First-principles data

Compound, Symmetry, System, Functional, Result
Dy₂Pd₂Ga, #15, -, isotropic Eliashberg theory in r²SCAN, isotropic Eliashberg T_c (r2SCAN) 0.6 K
HfRh₂, #62, -, r²SCAN, bulk modulus 215 GPa
Be₂Si₂AsP₃, #5, -, r²SCAN+rVV10, heat of formation -0.41 eV atom⁻¹
CuNi₂O₄, #227, "double counting: fixed, bands: r2scan, kelvin: 300", "r²SCAN+DMFT at 300 K with a fixed double counting, paramagnetic, with an assumed rate for phonons", DMFT resistivity in the paramagnetic state at room temperature 109 μΩ cm